{"compound": "calcium aluminum carbide CaAl₂C₂", "space_group": "P-3m1", "method": "MACE-MPA-0 (machine-learned potential)", "elastic constant C44 [GPa]": 74.57, "ν (Hill average)": 0.225, "vL (polycrystal) [km s⁻¹]": 8.837, "transverse sound velocity vt of the polycrystalline aggregate [km s⁻¹]": 5.262, "elastic Debye temperature θD [K]": 736.2}
{"compound": "Sr3Ca3PbS8", "space_group": "R-3m", "method": "SevenNet-0 (machine-learned potential)", "elastic constant C44 [GPa]": 24.14, "ν (Hill average)": 0.285, "vL (polycrystal) [km s⁻¹]": 4.471, "transverse sound velocity vt of the polycrystalline aggregate [km s⁻¹]": 2.450, "elastic Debye temperature θD [K]": 270.9}
{"compound": "Cd3Hg3Se5Te", "space_group": "P3m1", "method": "Stillinger-Weber (force field)", "elastic constant C44 [GPa]": 20.54, "ν (Hill average)": 0.305, "vL (polycrystal) [km s⁻¹]": 3.365, "transverse sound velocity vt of the polycrystalline aggregate [km s⁻¹]": 1.783, "elastic Debye temperature θD [K]": 193.6}
{"compound": "ordered AlP₀.₅As₀.₂₅Sb₀.₂₅", "space_group": "I-4", "method": "PET-OMat-S (machine-learned potential)", "elastic constant C44 [GPa]": 50.89, "frequency of the highest optical mode at Γ in the computed cell [1/cm]": 408.0, "ν (Hill average)": 0.262, "Vickers hardness predicted by an empirical model [GPa]": 5.859, "vL (polycrystal) [km s⁻¹]": 6.104, "transverse sound velocity vt of the polycrystalline aggregate [km s⁻¹]": 3.466}
{"compound": "nickel molybdenum fluoride NiMoF₆", "space_group": "R-3", "method": "MACE-MPA-0 (machine-learned potential)", "elastic constant C44 [GPa]": 32.56, "ν (Hill average)": 0.132, "vL (polycrystal) [km s⁻¹]": 3.865, "transverse sound velocity vt of the polycrystalline aggregate [km s⁻¹]": 2.518, "elastic Debye temperature θD [K]": 338.9}
{"compound": "RbLaTl2Br6", "space_group": "R3", "method": "MACE-MPA-0 (machine-learned potential)", "elastic constant C44 [GPa]": 3.75, "ν (Hill average)": 0.376, "vL (polycrystal) [km s⁻¹]": 1.825, "transverse sound velocity vt of the polycrystalline aggregate [km s⁻¹]": 0.813, "elastic Debye temperature θD [K]": 76.95}
{"compound": "zircon-type YAsO₄", "space_group": "I4₁/amd", "method": "PET-OMAD-S (machine-learned potential)", "elastic constant C44 [GPa]": 60.71, "frequency of the highest optical mode at Γ in the computed cell [1/cm]": 851.0, "ν (Hill average)": 0.313, "vL (polycrystal) [km s⁻¹]": 6.604, "transverse sound velocity vt of the polycrystalline aggregate [km s⁻¹]": 3.444, "elastic Debye temperature θD [K]": 485.4}
{"compound": "Ca2LaNbO6", "space_group": "R-3", "method": "MACE-MPA-0+D3(BJ) (machine-learned potential)", "elastic constant C44 [GPa]": 49.71, "ν (Hill average)": 0.303, "vL (polycrystal) [km s⁻¹]": 6.535, "transverse sound velocity vt of the polycrystalline aggregate [km s⁻¹]": 3.475, "elastic Debye temperature θD [K]": 473.7}